First-principles data

We ran ωB97M-V/SMD//B3LYP-D4 on the intermediate in the aqueous cleavage of the Si-N bond of Si(OH)3-NHSi(OH)3 (a cluster model of silicon nitride) by H2PO4⁻ (3 further explicit waters, etchant at 1 mol/L, associative path; at this point: adduct) and found that its WBI(Si–N_leaving) is 0.38, its IAO charge on the central Si atom is 1.85 e and its leaving-nitrogen IAO charge is -0.97 e. We ran HSE06 on r2SCAN geometries on a Ga atom (bonded to 4 O; 1.83 Å from the defect) at an O vacancy (charge +2; the missing O was bonded to 3 Ga; nearest metals Ga at 1.8 Å, Ga at 1.8 Å, Ga at 2.3 Å, Zn at 3.3 Å and Zn at 3.4 Å) in amorphous Ga-Zn oxide (Ga:Zn = 1:1) (remark: such values missed their lab check; a learned potential made the glass; includes a lasting rearrangement of the glass) and found that its ⁷¹Ga QCC (C_Q) is 22.0 MHz.